Computed values

Task: estimate the transition-state theory on RPBE with r2SCAN+rVV10's prefactor result for a single W adatom on Cu(100) with Al in a quarter of its top layer (remark: not checked against measurements; the adatom is metastable, as it's lower once it enters or rearranges the surface; functionals disagree on its spin; the added element's arrangement is assumed).
Answer: single-path hopping rate in the most favorable direction at 25 °C 4.0 s⁻¹, single-path hopping rate in the most favorable direction at 100 °C 950 s⁻¹, single-path hopping rate in the most favorable direction at 250 °C 480000 s⁻¹ and single-path hopping rate in the most favorable direction at 400 °C 1.5e+07 s⁻¹

Q: What does r2SCAN+rVV10 give for the band of the symmetric N-H stretch of weakly hydrogen-bonded NH2 bonded to Si (3 modes per cell) at the reacting site before the step N-H* + Si(nPr)Cl3 → N-Si(nPr)Cl2* + HCl on β-phase Si3N4 (0001) surface with areal densities of 6.0 NH2/nm² and 6.0 NH/nm² (1.5 nm² cell)?
A: The d_avg of the bonds involved in the stretching mode is 1.011 angstrom, the Cartesian interatomic force constant along the bond is 41.8 eV/Å² and the d_HB(H···N) is 2.24 angstrom.

Task: estimate the transition-state theory on optB88-vdW//r2SCAN+rVV10 result for the reaction Ru(EtCp)2 → C14H17Ru* + H* (by C-H scission; Ru(EtCp)2 = bis(ethylcyclopentadienyl)ruthenium) at a full inhibitor layer of butylphosphonic acid (bound by BuPO3H2 → PC4H10O3* + ½ H2; 5.9 per nm²), less one molecule per cell, on bare molybdenum(110) (1.54 nm² cell, gas at 10 Pa) (remark: not checked against measurements; a structure isn't fully relaxed; from a constrained structure, not a true saddle; the final products' energy is unknown; the reference layer relaxed to a lower form; with estimated vibrations).
Answer: log10 of the site-normalized net reaction rate in s⁻¹ at 150 °C, with competing channels neglected -42.4, log10 of the site-normalized net reaction rate in s⁻¹ at 250 °C, with competing channels neglected -34.6 and log10 of the site-normalized net reaction rate in s⁻¹ at 350 °C, with competing channels neglected -29.3

Task: estimate the LAK on r2SCAN geometries result for an O atom (bonded to 2 In and 1 Zn; to 2 In and 2 Zn without the defect; 2.93 Å from the defect) at an O vacancy holding one H (charge -1; as H on metal; the missing O was bonded to 2 In and 1 Zn; nearest metals In at 1.9 Å, In at 2.0 Å, In at 2.6 Å, Ga at 3.2 Å and Ga at 3.3 Å) in a-InGaZnO4 (cooling rate 270 K/ps) (remark: such values missed their lab check; a learned potential made the glass; metals trap two of the electrons, and in HSE06 such forms are almost never as stable as charge +1; includes a lasting rearrangement of the glass).
Answer: electric quadrupole coupling constant C_Q of the O-17 nucleus 4.23 MHz

Q: What does ωB97X-D3(BJ) give for gaseous ZrCl4(PMe3)⁺ (doublet, cation of: tetrachloro(trimethylphosphine)zirconium)?
A: The zero-point energy E_ZP is 3.254 eV.

Task: estimate the PBEsol on r2SCAN+rVV10 geometries result for a vacuum-separated HfO2 (100) slab containing 6 cation planes and constructed from the tetragonal structure (space group P42/nmc) (indexed on a 3.6 × 3.6 × 5.2 Å cell, bare) (remark: not checked against measurements; the film left that phase as it relaxed, and what it became depends on the search).
Answer: slab energy in excess of the bulk crystal divided by the total area of both surfaces 1.203 J m-2, total energy relative to the bulk m-phase (P21/c) 594.8 meV per cation and absolute value of the vacuum-level discontinuity across the film 0.00 eV

Q: What does transition-state theory on HSE06-D3(BJ)//r2SCAN+rVV10 give for the reaction Hf(NEtMe)4 → Hf(NEtMe)3* + NEtMe* (Hf(NEtMe)4 = tetrakis(ethylmethylamido)hafnium) on amorphous Ta2O5 with 4.7 OH per nm² (1.27 nm² cell, gas at 10 Pa) (remark: r2SCAN+rVV10 missed its lab check on sticking probabilities; crowded by its periodic images; one patch of a glass that a learned potential made; other bonds change too; the product can fall back, so it assumes a further step that takes 1 s; the slab has a lower form; with estimated vibrations)?
A: The log10 of the site-normalized net reaction rate in s⁻¹ at 150 °C, with competing channels neglected is -3.7, the log10 of the site-normalized net reaction rate in s⁻¹ at 250 °C, with competing channels neglected is -3.0, the log10 of the site-normalized net reaction rate in s⁻¹ at 350 °C, with competing channels neglected is -3.8 and the log10 of the site-normalized net reaction rate in s⁻¹ at 450 °C, with competing channels neglected is -5.8.

Q: What does HSE06 ΔSCF on r2SCAN+rVV10 geometries give for a surface Al atom (bonded to H and 3 O; level with the adsorbate-free surface's top heavy atom) beside reacted SiH4 (split into SiH3 (on O) and H (on Al)) on bare a-Al2O3 (coverage 0.90 per nm²) (remark: its lab check passed, but had no case like this; one small patch, and a learned potential made the glass; other products may be lower)?
A: The Al 2p3/2 BE shift from the substrate signal is -0.73 eV.